Computed values

With DFT-HSE06, we obtain for UGeS (space group #139) (remark: doubtful) a lowest ω_opt(Γ) (< 0 if imaginary) of 77.99 cm⁻¹.
Calculations on CoPt2Ni9 (space group #123) with MACE-MPA-0 (machine-learned potential) yield a stiffness matrix element C44 of 128.7 GPa, a Voigt-Reuss-Hill Poisson ratio ν_VRH of 0.306, a polycrystalline longitudinal sound velocity of 5.516 km/s, a transverse wave speed c_T in a polycrystalline solid of 2.916 km/s and a Debye temperature derived from elastic moduli of 426.1 K.
With PET-MAD-S 1.6 (machine-learned potential), we obtain for Ta3W2Mo3 (space group Imm2) (+1% biaxial strain in the (010) plane) an energy relative to the unstrained structure of 3.057 meV per atom and an average in-plane stress (tensile positive) of 2.995 GPa.
With DFT-PBEsol, we obtain for IrNi5 (space group #189) an average volume per atom of 11.1 A^3/atom.